Formula	Case	Method	Remark	Result
a-InGaZnO4 (cooling rate 270 K/ps)	Ga atom (bonded to 4 O; 2.34 Å from the defect) at interstitial H (charge -1; as a hydroxyl; nearest metals Ga at 2.3 Å, Ga at 2.8 Å, In at 3.3 Å, In at 3.3 Å and In at 3.6 Å)	DFT (r2SCAN)	such values missed their lab check; a learned potential made the glass; metals trap two of the electrons, and in HSE06 such forms are almost never as stable as charge +1	⁷¹Ga C_Q 14.7 MHz; quadrupole asymmetry parameter η 0.63
amorphous phase of In-Ga-Zn-O with 2:1:1 cation stoichiometry	Ga atom (bonded to 4 O; 3.76 Å from the defect) at interstitial H (charge -1; as H on metal; nearest metals Zn at 1.6 Å, In at 1.8 Å, In at 3.2 Å, In at 3.4 Å and Ga at 3.5 Å)	LAK on r2SCAN geometries	such values missed their lab check; a learned potential made the glass; usually not the lowest form at this charge; includes a lasting rearrangement of the glass	⁷¹Ga C_Q -7.9 MHz
amorphous Ga2O3 (a-Ga2O3)	Ga atom (bonded to 4 O and 1 H; to 5 O without the defect; 1.73 Å from the defect) at an O vacancy holding one H (charge +1; as H on metal; the missing O was bonded to 3 Ga; nearest metals Ga at 1.7 Å, Ga at 1.8 Å, Ga at 2.4 Å, Ga at 3.0 Å and Ga at 3.1 Å)	DFT (r2SCAN)	such values missed their lab check; a learned potential made the glass; includes a lasting rearrangement of the glass	⁷¹Ga C_Q 20.9 MHz; quadrupole asymmetry parameter η 0.84
amorphous Ga-Zn oxide (Ga:Zn = 1:2)	Ga atom (bonded to 4 O at 1.80 to 1.87 Å) (the 3rd highest in coupling of 3 such), defect-free, quenched sample 2	r2SCAN with semicore states	such values missed their lab check; a learned potential made the glass	⁷¹Ga C_Q -18.5 MHz
amorphous phase of In-Ga-Zn-O with 1:3:2 cation stoichiometry	Ga atom (bonded to 5 O at 1.86 to 2.23 Å), no defects, quench #5	DFT (r2SCAN)	such values missed their lab check; a learned potential made the glass	⁷¹Ga C_Q -14.3 MHz; quadrupole asymmetry parameter η 0.89
amorphous phase of In-Ga-Zn-O with 3:1:2 cation stoichiometry	Ga atom (bonded to 4 O; 3.25 Å from the defect) at an O vacancy (charge 0; the missing O was bonded to 1 In, 1 Ga and 2 Zn; nearest metals Ga at 1.7 Å, Zn at 1.8 Å, Zn at 1.9 Å, In at 2.6 Å and Ga at 3.3 Å)	LAK on r2SCAN geometries	such values missed their lab check; a learned potential made the glass	⁷¹Ga C_Q -11.2 MHz
a-In-Ga-O (cation ratio In:Ga = 1:5)	Ga atom (bonded to 5 O; 3.72 Å from the defect) at interstitial H (charge -1; as a hydroxyl; nearest metals Ga at 2.4 Å, Ga at 2.7 Å, In at 2.7 Å, Ga at 2.9 Å and Ga at 3.6 Å)	LAK on r2SCAN geometries	such values missed their lab check; a learned potential made the glass; metals trap two of the electrons, and in HSE06 such forms are almost never as stable as charge +1; includes a lasting rearrangement of the glass	⁷¹Ga C_Q 20.9 MHz
amorphous In-Ga-Zn oxide (In:Ga:Zn = 2:2:1)	Ga atom (neighbours O at 1.88, 1.91, 1.97 and 2.00 Å; H at 1.75 Å; nearest metal Zn at 2.71 Å; 1.75 Å from the defect) at interstitial H (charge -1; as H on metal; nearest metals Ga at 1.8 Å, Zn at 1.9 Å, In at 2.0 Å, Ga at 3.3 Å and Zn at 3.7 Å)	HSE06 on r2SCAN geometries	such values missed their lab check; a learned potential made the glass; usually not the lowest form at this charge	⁷¹Ga C_Q 16.0 MHz; quadrupole asymmetry parameter η 0.62